Relaxed structures from a DFT study of Hf on Si's site at the Frank partial of interstitial type in Si (Fd-3m)

They can include metastable forms and reference structures, such as a clean host or a free molecule. Learned potentials proposed many of the starting structures, and made any amorphous part.

The defect in the dipole's cell (HfSi623), relaxed in r2SCAN:
624
Lattice="20.0514 -20.3168 -0.0005 20.2121 20.3168 -0.0013 0 0 15.3992" pbc="T T T"
Si 25.352 -12.4 0.016
Si 25.366 -10.058 0.049
Si 18.647 -9.76 0.019
Si 14.114 -9.165 0.007
Si 20.896 -9.011 0.035
Si 14.134 -6.772 0.043
Si 27.803 2.942 0.028
Si 25.55 6.805 0.028
Si 18.796 9.019 0.033
Si 21.043 9.773 0.012
Si 14.337 12.393 0.02
Si 27.649 -9.535 0.09
Si 27.65 -7.158 0.098
Si 20.922 -6.659 0.069
Si 29.931 -6.652 0.075
Si 23.201 -5.97 0.085
Si 16.37 -5.9 0.064
Si 29.955 -4.295 0.102
Si 23.247 -3.591 0.119
Si 16.385 -3.519 0.111
Si 25.533 -2.878 0.136
Si 11.8 -2.813 0.118
Si 18.663 -2.738 0.116
Si 21.029 2.752 0.109
Si 23.304 3.539 0.096
Si 16.45 3.601 0.128
Si 23.321 5.92 0.052
Si 16.493 5.977 0.09
Si 9.775 6.558 0.124
Si 18.771 6.668 0.068
Si 12.041 7.133 0.109
Si 12.04 9.512 0.089
Si 14.322 10.05 0.052
Si 18.708 -0.366 0.176
Si 25.4 -0.449 0.177
Si 20.98 0.379 0.169
Si 14.164 2.89 0.158
Si 9.756 4.162 0.172
Si 14.175 0.47 0.271
Si 27.525 0.519 0.281
Si 11.914 -0.296 0.423
Si 8.299 -1.338 1.476
Si 6.011 -1.135 1.604
Si 31.355 1.338 1.64
Si 33.717 -1.142 1.722
Si 5.951 1.126 1.661
Si 33.639 1.116 1.678
Si 3.841 1.956 1.748
Si 22.084 18.35 1.742
Si 19.746 -19.148 1.766
Si 6.385 -4.764 1.844
Si 8.504 -3.633 1.842
Si 35.838 -1.95 1.773
Si 37.813 1.979 1.755
Si 22.129 16.009 1.84
Si 19.937 19.158 1.766
Si 24.114 -16.062 1.874
Si 17.557 -15.996 1.852
Si 19.752 -15.203 1.865
Si 26.439 -13.254 1.941
Si 13.07 -13.21 1.878
Si 19.752 -12.872 1.903
Si 15.257 -12.234 1.896
Si 21.986 -12.144 1.92
Si 15.271 -9.875 1.929
Si 10.807 -9.57 1.896
Si 17.5 -9.019 1.947
Si 10.856 -7.192 1.89
Si 33.333 -4.743 1.914
Si 35.625 -4.254 1.877
Hf 29.267 -0.604 1.885
Si 31.15 3.659 1.861
Si 6.359 4.738 1.899
Si 33.289 4.776 1.852
Si 28.832 7.223 1.894
Si 22.191 9.035 1.94
Si 28.883 9.601 1.893
Si 24.417 9.897 1.921
Si 17.705 12.151 1.919
Si 24.428 12.253 1.887
Si 19.938 12.884 1.897
Si 13.252 13.247 1.948
Si 26.612 13.227 1.868
Si 19.936 15.215 1.86
Si 28.738 -10.446 2.019
Si 22.01 -9.809 1.957
Si 24.285 -9.184 1.975
Si 31.004 -7.518 2.025
Si 24.312 -6.82 2.004
Si 17.521 -6.656 1.984
Si 26.591 -6.196 2.021
Si 12.978 -6.031 1.971
Si 19.785 -5.88 1.998
Si 26.668 -3.787 2.04
Si 12.969 -3.594 2.033
Si 19.821 -3.516 2.036
Si 29.006 -3.294 2.03
Si 22.11 -2.782 2.049
Si 15.23 -2.738 2.043
Si 24.462 2.755 2.024
Si 19.881 3.529 2.034
Si 26.713 3.639 2.016
Si 19.913 5.893 1.995
Si 26.706 6.07 1.959
Si 13.107 6.2 2.038
Si 22.174 6.673 1.976
Si 15.386 6.822 2.012
Si 8.692 7.492 2.034
Si 15.409 9.185 1.979
Si 17.683 9.816 1.955
Si 10.957 10.426 2.019
Si 22.127 -0.404 2.102
Si 17.571 0.421 2.111
Si 24.394 0.357 2.145
Si 17.594 2.797 2.055
Si 10.789 3.154 2.131
Si 13.069 3.795 2.074
Si 15.305 -0.342 2.169
Si 10.875 0.717 2.424
Si 8.824 -0.068 3.339
Si 5.032 -1.925 3.551
Si 7.149 1.595 3.582
Si 34.659 1.94 3.595
Si 20.756 -18.342 3.696
Si 32.529 -1.576 3.652
Si 2.877 -1.157 3.657
Si 36.841 -1.144 3.692
Si 30.902 0.183 3.687
Si 2.842 1.156 3.674
Si 36.813 1.171 3.67
Si 18.927 18.354 3.697
Si 20.828 -16 3.785
Si 23.045 -15.263 3.802
Si 16.459 -15.228 3.78
Si 16.429 -12.905 3.817
Si 23.076 -12.949 3.842
Si 18.643 -12.097 3.831
Si 11.955 -10.227 3.822
Si 9.707 -6.538 3.805
Si 5.181 -4.214 3.759
Si 9.727 -4.148 3.79
Si 32.248 -3.875 3.836
Si 7.441 3.881 3.82
Si 29.953 4.19 3.812
Si 34.5 4.231 3.769
Si 29.983 6.576 3.812
Si 32.122 7.726 3.808
Si 25.575 9.191 3.849
Si 27.737 10.256 3.819
Si 21.049 12.113 3.825
Si 27.783 12.619 3.797
Si 23.26 12.924 3.808
Si 16.614 12.954 3.841
Si 23.224 15.245 3.77
Si 16.645 15.268 3.804
Si 18.859 16.011 3.781
Si 25.355 -12.393 3.866
Si 25.372 -10.05 3.899
Si 18.652 -9.755 3.868
Si 27.656 -9.52 3.938
Si 14.117 -9.162 3.857
Si 20.901 -9.004 3.884
Si 27.656 -7.137 3.947
Si 14.136 -6.771 3.892
Si 20.934 -6.651 3.918
Si 23.215 -5.959 3.931
Si 16.372 -5.898 3.913
Si 27.905 2.85 3.938
Si 23.315 3.534 3.947
Si 23.325 5.916 3.904
Si 16.493 5.977 3.94
Si 18.771 6.668 3.918
Si 25.555 6.801 3.885
Si 18.796 9.019 3.883
Si 12.039 9.513 3.943
Si 21.043 9.772 3.862
Si 14.321 10.049 3.903
Si 14.337 12.392 3.872
Si 29.929 -6.589 3.975
Si 29.946 -4.206 4.002
Si 23.282 -3.579 3.958
Si 16.387 -3.518 3.96
Si 25.579 -2.859 3.97
Si 11.8 -2.813 3.968
Si 18.667 -2.738 3.965
Si 18.715 -0.366 4.027
Si 25.655 -0.429 4.039
Si 20.992 0.378 4.021
Si 21.037 2.751 3.96
Si 14.164 2.89 4.008
Si 16.45 3.601 3.978
Si 9.754 4.162 4.022
Si 9.774 6.558 3.974
Si 12.04 7.134 3.96
Si 28 0.342 4.074
Si 14.175 0.47 4.121
Si 11.913 -0.297 4.273
Si 8.296 -1.338 5.326
Si 6.008 -1.135 5.454
Si 5.948 1.126 5.512
Si 31.548 1.458 5.521
Si 19.745 -19.145 5.618
Si 35.858 -1.955 5.622
Si 33.754 -1.114 5.571
Si 33.795 1.15 5.55
Si 3.838 1.956 5.601
Si 37.81 1.982 5.612
Si 22.084 18.353 5.593
Si 19.937 19.16 5.618
Si 24.114 -16.061 5.724
Si 17.555 -15.993 5.701
Si 19.752 -15.202 5.714
Si 13.09 -13.186 5.731
Si 15.272 -12.219 5.748
Si 10.808 -9.571 5.746
Si 10.856 -7.192 5.74
Si 6.385 -4.764 5.693
Si 35.631 -4.254 5.729
Si 8.503 -3.633 5.691
Si 31.198 3.731 5.723
Si 6.358 4.739 5.748
Si 33.324 4.811 5.711
Si 28.833 7.224 5.746
Si 28.884 9.601 5.744
Si 24.428 12.252 5.736
Si 19.937 12.885 5.746
Si 26.612 13.228 5.718
Si 19.936 15.215 5.709
Si 22.128 16.012 5.689
Si 26.439 -13.252 5.79
Si 19.753 -12.87 5.752
Si 21.988 -12.141 5.769
Si 15.278 -9.865 5.779
Si 22.013 -9.805 5.806
Si 24.289 -9.176 5.825
Si 17.507 -9.012 5.796
Si 17.526 -6.651 5.833
Si 12.979 -6.031 5.82
Si 19.79 -5.876 5.846
Si 33.335 -4.736 5.756
Si 19.914 5.893 5.845
Si 26.715 6.057 5.809
Si 22.175 6.672 5.825
Si 22.192 9.034 5.789
Si 15.408 9.186 5.829
Si 17.682 9.817 5.805
Si 24.418 9.896 5.771
Si 17.704 12.152 5.769
Si 13.253 13.254 5.795
Si 28.739 -10.441 5.868
Si 31.005 -7.513 5.883
Si 24.317 -6.811 5.854
Si 26.597 -6.19 5.874
Si 26.644 -3.778 5.899
Si 12.969 -3.595 5.882
Si 19.831 -3.512 5.88
Si 28.922 -3.133 5.945
Si 22.125 -2.782 5.886
Si 15.231 -2.738 5.892
Si 22.171 -0.405 5.932
Si 24.46 0.347 5.946
Si 24.482 2.747 5.87
Si 17.596 2.796 5.904
Si 19.884 3.529 5.881
Si 26.734 3.621 5.857
Si 13.068 3.795 5.923
Si 13.106 6.201 5.888
Si 15.385 6.823 5.861
Si 8.691 7.496 5.883
Si 10.958 10.429 5.873
Si 15.307 -0.343 6.017
Si 17.574 0.42 5.958
Si 10.788 3.154 5.98
Si 28.844 -0.672 6.2
Si 10.873 0.717 6.272
Si 8.822 -0.067 7.188
Si 30.862 0.082 7.252
Si 5.03 -1.923 7.402
Si 7.148 1.596 7.431
Si 32.538 -1.581 7.479
Si 2.874 -1.157 7.51
Si 36.85 -1.145 7.548
Si 2.837 1.156 7.527
Si 34.714 1.952 7.493
Si 20.75 -18.342 7.552
Si 20.826 -16 7.636
Si 16.471 -15.221 7.636
Si 5.18 -4.212 7.609
Si 9.727 -4.149 7.639
Si 36.852 1.168 7.551
Si 34.517 4.241 7.631
Si 27.783 12.619 7.647
Si 23.224 15.249 7.618
Si 18.862 16.01 7.633
Si 18.934 18.352 7.551
Si 23.044 -15.262 7.652
Si 16.435 -12.9 7.67
Si 23.076 -12.948 7.692
Si 25.356 -12.391 7.716
Si 18.647 -12.094 7.682
Si 11.955 -10.227 7.674
Si 25.373 -10.047 7.748
Si 18.652 -9.754 7.718
Si 14.117 -9.162 7.707
Si 20.901 -9.005 7.734
Si 14.137 -6.77 7.742
Si 9.707 -6.538 7.655
Si 32.252 -3.873 7.675
Si 7.441 3.881 7.67
Si 29.957 4.188 7.664
Si 29.981 6.574 7.666
Si 25.558 6.795 7.73
Si 32.121 7.726 7.658
Si 18.796 9.02 7.73
Si 25.576 9.188 7.698
Si 21.042 9.774 7.709
Si 27.737 10.255 7.669
Si 21.048 12.114 7.674
Si 14.337 12.395 7.719
Si 23.258 12.929 7.654
Si 16.615 12.955 7.693
Si 16.647 15.268 7.657
Si 27.658 -9.518 7.789
Si 27.656 -7.134 7.798
Si 20.929 -6.654 7.768
Si 29.921 -6.556 7.81
Si 23.208 -5.965 7.783
Si 16.373 -5.898 7.761
Si 29.938 -4.155 7.844
Si 23.256 -3.589 7.815
Si 16.389 -3.518 7.808
Si 25.543 -2.879 7.834
Si 11.799 -2.813 7.817
Si 18.671 -2.738 7.81
Si 21.041 2.749 7.806
Si 27.895 2.832 7.796
Si 23.319 3.53 7.788
Si 16.448 3.601 7.824
Si 23.327 5.912 7.751
Si 16.492 5.976 7.787
Si 9.774 6.559 7.823
Si 18.769 6.669 7.764
Si 12.04 7.134 7.81
Si 12.039 9.514 7.793
Si 14.321 10.051 7.752
Si 25.538 -0.456 7.933
Si 18.727 -0.366 7.868
Si 21.011 0.376 7.852
Si 14.162 2.888 7.855
Si 9.754 4.162 7.871
Si 14.171 0.468 7.966
Si 11.911 -0.298 8.12
Si 27.8 0.306 8.081
Si 8.297 -1.337 9.175
Si 31.38 1.348 9.245
Si 6.009 -1.135 9.304
Si 33.735 -1.114 9.407
Si 5.948 1.126 9.362
Si 33.668 1.147 9.355
Si 22.084 18.351 9.448
Si 19.754 -19.147 9.486
Si 6.385 -4.762 9.543
Si 8.504 -3.632 9.541
Si 35.843 -1.948 9.469
Si 3.838 1.956 9.452
Si 37.824 1.981 9.489
Si 22.131 16.01 9.54
Si 19.936 19.159 9.475
Si 24.114 -16.061 9.574
Si 17.56 -15.993 9.557
Si 19.754 -15.201 9.567
Si 26.44 -13.252 9.64
Si 13.079 -13.205 9.58
Si 19.754 -12.87 9.604
Si 15.263 -12.229 9.597
Si 21.988 -12.143 9.62
Si 15.273 -9.872 9.629
Si 10.808 -9.571 9.597
Si 17.502 -9.017 9.646
Si 10.856 -7.192 9.59
Si 33.33 -4.736 9.602
Si 35.625 -4.249 9.577
Si 31.185 3.654 9.558
Si 6.358 4.74 9.598
Si 33.304 4.785 9.561
Si 28.833 7.222 9.598
Si 22.189 9.036 9.635
Si 28.884 9.6 9.596
Si 24.413 9.906 9.611
Si 17.707 12.151 9.618
Si 24.426 12.259 9.581
Si 19.939 12.884 9.597
Si 26.611 13.23 9.566
Si 13.252 13.254 9.642
Si 19.939 15.215 9.56
Si 28.739 -10.442 9.717
Si 22.011 -9.807 9.656
Si 24.287 -9.181 9.676
Si 31 -7.495 9.721
Si 24.31 -6.817 9.705
Si 17.521 -6.655 9.683
Si 26.59 -6.2 9.727
Si 12.978 -6.031 9.67
Si 19.784 -5.881 9.696
Si 12.969 -3.595 9.731
Si 19.818 -3.517 9.733
Si 22.107 -2.786 9.743
Si 15.231 -2.739 9.739
Si 17.591 2.796 9.749
Si 24.465 2.753 9.726
Si 19.877 3.53 9.723
Si 26.725 3.614 9.71
Si 19.91 5.894 9.69
Si 26.713 6.056 9.66
Si 13.108 6.195 9.734
Si 22.17 6.674 9.667
Si 15.386 6.821 9.71
Si 8.692 7.495 9.732
Si 15.41 9.184 9.676
Si 17.684 9.815 9.654
Si 10.955 10.44 9.716
Si 26.627 -3.791 9.755
Si 28.906 -3.152 9.81
Si 22.131 -0.409 9.794
Si 17.567 0.419 9.796
Si 24.401 0.356 9.831
Si 10.789 3.153 9.829
Si 13.069 3.791 9.771
Si 15.303 -0.344 9.86
Si 28.816 -0.71 10.109
Si 10.875 0.716 10.121
Si 8.825 -0.068 11.037
Si 30.841 0.065 11.103
Si 5.034 -1.925 11.253
Si 32.525 -1.592 11.321
Si 7.152 1.595 11.279
Si 34.616 1.928 11.316
Si 20.761 -18.343 11.411
Si 2.879 -1.158 11.361
Si 36.829 -1.145 11.399
Si 2.846 1.155 11.382
Si 36.781 1.168 11.388
Si 18.918 18.354 11.404
Si 20.829 -16 11.488
Si 23.045 -15.262 11.503
Si 16.459 -15.232 11.485
Si 16.425 -12.909 11.519
Si 23.076 -12.949 11.542
Si 18.639 -12.101 11.532
Si 11.954 -10.23 11.523
Si 9.707 -6.536 11.504
Si 5.181 -4.214 11.46
Si 9.728 -4.147 11.488
Si 32.245 -3.883 11.526
Si 7.442 3.88 11.518
Si 29.959 4.168 11.501
Si 34.501 4.224 11.479
Si 29.986 6.561 11.511
Si 32.12 7.722 11.506
Si 25.568 9.206 11.536
Si 27.735 10.26 11.517
Si 21.049 12.113 11.524
Si 27.783 12.622 11.496
Si 23.26 12.925 11.507
Si 16.616 12.954 11.54
Si 23.225 15.246 11.47
Si 16.648 15.268 11.501
Si 18.861 16.011 11.48
Si 25.356 -12.393 11.566
Si 25.371 -10.05 11.599
Si 18.647 -9.76 11.568
Si 27.657 -9.524 11.639
Si 14.115 -9.164 11.557
Si 20.896 -9.011 11.584
Si 27.653 -7.141 11.649
Si 14.134 -6.773 11.592
Si 20.922 -6.659 11.619
Si 23.201 -5.972 11.634
Si 16.369 -5.9 11.612
Si 23.294 3.542 11.633
Si 23.315 5.923 11.596
Si 16.493 5.976 11.638
Si 18.771 6.667 11.615
Si 25.54 6.823 11.56
Si 18.796 9.018 11.581
Si 12.042 9.504 11.629
Si 21.043 9.772 11.56
Si 14.323 10.047 11.599
Si 14.34 12.39 11.563
Si 29.918 -6.566 11.661
Si 29.93 -4.163 11.706
Si 23.243 -3.595 11.667
Si 16.383 -3.521 11.658
Si 25.53 -2.887 11.689
Si 11.801 -2.813 11.667
Si 18.66 -2.74 11.661
Si 18.694 -0.368 11.714
Si 20.958 0.38 11.695
Si 21.021 2.753 11.651
Si 27.883 2.84 11.654
Si 14.164 2.889 11.706
Si 16.45 3.6 11.675
Si 9.755 4.161 11.72
Si 9.775 6.557 11.672
Si 12.042 7.127 11.653
Si 25.51 -0.463 11.795
Si 14.177 0.469 11.817
Si 11.915 -0.297 11.97
Si 27.773 0.307 11.963
Si 8.3 -1.338 13.026
Si 31.326 1.331 13.12
Si 6.013 -1.135 13.154
Si 5.957 1.125 13.213
Si 33.625 1.137 13.225
Si 19.731 -19.148 13.324
Si 35.824 -1.95 13.324
Si 33.707 -1.124 13.262
Si 3.848 1.956 13.302
Si 37.79 1.976 13.32
Si 22.083 18.351 13.294
Si 19.935 19.158 13.32
Si 24.115 -16.062 13.424
Si 17.554 -15.998 13.404
Si 19.749 -15.205 13.416
Si 13.073 -13.211 13.43
Si 15.258 -12.234 13.447
Si 10.807 -9.569 13.445
Si 10.855 -7.191 13.439
Si 6.386 -4.763 13.393
Si 33.34 -4.751 13.443
Si 35.629 -4.255 13.423
Si 8.505 -3.633 13.391
Si 31.171 3.646 13.414
Si 6.359 4.737 13.448
Si 33.296 4.777 13.41
Si 28.832 7.224 13.437
Si 28.884 9.602 13.441
Si 24.428 12.254 13.435
Si 19.938 12.884 13.447
Si 26.612 13.229 13.417
Si 19.936 15.215 13.409
Si 22.129 16.01 13.39
Si 26.439 -13.255 13.49
Si 19.749 -12.874 13.453
Si 21.984 -12.146 13.47
Si 15.27 -9.876 13.479
Si 22.007 -9.811 13.506
Si 24.282 -9.186 13.526
Si 17.499 -9.02 13.496
Si 31.011 -7.543 13.546
Si 17.517 -6.659 13.533
Si 12.978 -6.031 13.52
Si 19.779 -5.884 13.547
Si 26.671 3.69 13.509
Si 19.911 5.893 13.543
Si 26.69 6.102 13.482
Si 22.171 6.674 13.523
Si 22.19 9.036 13.488
Si 15.409 9.185 13.528
Si 17.683 9.816 13.504
Si 24.416 9.898 13.467
Si 17.705 12.151 13.468
Si 13.255 13.241 13.487
Si 28.738 -10.449 13.567
Si 24.304 -6.823 13.556
Si 26.585 -6.212 13.578
Si 26.614 -3.803 13.606
Si 12.969 -3.595 13.582
Si 19.811 -3.521 13.584
Si 22.097 -2.789 13.594
Si 15.23 -2.738 13.592
Si 22.074 -0.411 13.623
Si 24.312 0.362 13.643
Si 17.591 2.796 13.603
Si 24.436 2.764 13.561
Si 19.878 3.53 13.58
Si 13.07 3.794 13.622
Si 13.107 6.2 13.585
Si 15.387 6.822 13.561
Si 8.691 7.49 13.582
Si 10.961 10.408 13.553
Si 28.893 -3.18 13.677
Si 15.304 -0.343 13.716
Si 17.569 0.42 13.657
Si 10.79 3.154 13.68
Si 28.747 -0.723 14.015
Si 10.878 0.716 13.972
Si 8.828 -0.069 14.888
Si 30.826 0.003 14.994
Si 5.034 -1.925 15.101
Si 7.156 1.595 15.132
Si 20.756 -18.344 15.245
Si 32.529 -1.638 15.198
Si 2.879 -1.158 15.208
Si 36.831 -1.146 15.244
Si 2.843 1.155 15.223
Si 36.779 1.167 15.236
Si 34.612 1.926 15.168
Si 18.92 18.354 15.248
Si 20.827 -16.002 15.335
Si 16.457 -15.233 15.334
Si 5.181 -4.214 15.309
Si 9.728 -4.148 15.339
Si 29.935 4.176 15.342
Si 34.499 4.223 15.326
Si 27.783 12.619 15.346
Si 23.225 15.245 15.319
Si 18.859 16.011 15.331
Si 23.043 -15.265 15.352
Si 23.073 -12.953 15.391
Si 16.424 -12.91 15.368
Si 18.638 -12.101 15.381
Si 11.952 -10.229 15.372
Si 9.707 -6.538 15.354
Si 32.252 -3.93 15.37
Si 7.443 3.881 15.37
Si 29.977 6.568 15.359
Si 32.115 7.723 15.354
Si 25.573 9.194 15.396
Si 27.737 10.256 15.367
Si 21.049 12.113 15.375
Si 23.26 12.924 15.357
Si 16.615 12.954 15.391
Si 16.645 15.268 15.354
